Calculated properties

DFT (PBEsol) run on IrPt in R-3m finished: 300 K lattice-scattering resistivity in the basal plane = 8.340 μΩ-cm, phonon-limited resistivity along the c axis at room temperature = 6.992 μΩ-cm, electron-phonon interaction constant lambda = 0.450, mean free path of electrons at room temperature = 5.910 nm
DFT (r2SCAN) run on ordered Ta0.625Nb0.375 in P4/mmm, no. 123 finished: 300 K lattice-scattering resistivity in the basal plane = 17.58 μΩ-cm, phonon-limited resistivity along the c axis at room temperature = 19.97 μΩ-cm, electron-phonon interaction constant lambda = 1.165, mean free path of electrons at room temperature = 2.706 nm
DFT (PBEsol) run on Ti6AgSn in P-6m2, no. 187 (remark: doubtful) finished: 300 K lattice-scattering resistivity in the basal plane = 112.2 μΩ-cm, phonon-limited resistivity along the c axis at room temperature = 180.4 μΩ-cm, electron-phonon interaction constant lambda = 0.381, mean free path of electrons at room temperature = 1.924 nm
DFT (PBEsol) run on LaAl in P63/mmc, no. 194 finished: 300 K lattice-scattering resistivity in the basal plane = 66.54 μΩ-cm, phonon-limited resistivity along the c axis at room temperature = 49.99 μΩ-cm, electron-phonon interaction constant lambda = 0.704, mean free path of electrons at room temperature = 2.867 nm
DFT (r2SCAN) run on Y3Si2 in P4/mbm, no. 127, lattice parameters set to Sc3Si2 values finished: 300 K lattice-scattering resistivity in the basal plane = 89.95 μΩ-cm, phonon-limited resistivity along the c axis at room temperature = 83.98 μΩ-cm, electron-phonon interaction constant lambda = 0.622, mean free path of electrons at room temperature = 2.259 nm
DFT (r2SCAN) run on Mg2LaAg2 in I4/mmm, no. 139 finished: 300 K lattice-scattering resistivity in the basal plane = 17.58 μΩ-cm, phonon-limited resistivity along the c axis at room temperature = 21.68 μΩ-cm, electron-phonon interaction constant lambda = 0.446, mean free path of electrons at room temperature = 6.361 nm
DFT (r2SCAN) run on ZrTaAlC in P63mc finished: 300 K lattice-scattering resistivity in the basal plane = 17.25 μΩ-cm, phonon-limited resistivity along the c axis at room temperature = 21.29 μΩ-cm, electron-phonon interaction constant lambda = 0.279, mean free path of electrons at room temperature = 10.36 nm
DFT (r2SCAN) run on CaAuCuSi2 in I-4m2, no. 119 finished: 300 K lattice-scattering resistivity in the basal plane = 12.22 μΩ-cm, phonon-limited resistivity along the c axis at room temperature = 8.187 μΩ-cm, electron-phonon interaction constant lambda = 0.275, mean free path of electrons at room temperature = 14.08 nm
DFT (r2SCAN) run on Y2AsTe in R-3m, no. 166 finished: 300 K lattice-scattering resistivity in the basal plane = 21.34 μΩ-cm, phonon-limited resistivity along the c axis at room temperature = 40.25 μΩ-cm, electron-phonon interaction constant lambda = 0.303, mean free path of electrons at room temperature = 8.376 nm
DFT (r2SCAN) run on CaPtAl3 in I4mm finished: 300 K lattice-scattering resistivity in the basal plane = 12.45 μΩ-cm, phonon-limited resistivity along the c axis at room temperature = 12.06 μΩ-cm, electron-phonon interaction constant lambda = 0.381, mean free path of electrons at room temperature = 10.23 nm
DFT (PBEsol) run on PdIn2 in I4/mcm, no. 140 finished: 300 K lattice-scattering resistivity in the basal plane = 10.82 μΩ-cm, phonon-limited resistivity along the c axis at room temperature = 16.77 μΩ-cm, electron-phonon interaction constant lambda = 0.494, mean free path of electrons at room temperature = 10.61 nm
DFT (r2SCAN) run on Ti6PdAs2 in P-62m, no. 189 finished: 300 K lattice-scattering resistivity in the basal plane = 119.4 μΩ-cm, phonon-limited resistivity along the c axis at room temperature = 31.13 μΩ-cm, electron-phonon interaction constant lambda = 0.507, mean free path of electrons at room temperature = 2.625 nm
DFT (PBEsol) run on D019 YMg3 in P63/mmc finished: 300 K lattice-scattering resistivity in the basal plane = 34.95 μΩ-cm, phonon-limited resistivity along the c axis at room temperature = 37.65 μΩ-cm, electron-phonon interaction constant lambda = 0.367, mean free path of electrons at room temperature = 4.927 nm
DFT (r2SCAN) run on BaPt2Zn4 in I4/mmm finished: 300 K lattice-scattering resistivity in the basal plane = 25.80 μΩ-cm, phonon-limited resistivity along the c axis at room temperature = 41.54 μΩ-cm, electron-phonon interaction constant lambda = 0.635, mean free path of electrons at room temperature = 4.991 nm
DFT (PBEsol) run on ScHf5 in P-62m, no. 189 finished: 300 K lattice-scattering resistivity in the basal plane = 34.89 μΩ-cm, phonon-limited resistivity along the c axis at room temperature = 44.47 μΩ-cm, electron-phonon interaction constant lambda = 0.373, mean free path of electrons at room temperature = 5.543 nm
DFT (r2SCAN) run on Ta3Mo4 in R-3m, no. 166 finished: 300 K lattice-scattering resistivity in the basal plane = 4.884 μΩ-cm, phonon-limited resistivity along the c axis at room temperature = 6.028 μΩ-cm, electron-phonon interaction constant lambda = 0.213, mean free path of electrons at room temperature = 19.27 nm